First-principles data

According to ωB97M-V//ωB97X-D3(BJ), gaseous SiH3(OtBu) (name: (tert-butoxy)silane) has a change in the cation's energy on relaxing from the neutral's geometry of -0.53 eV.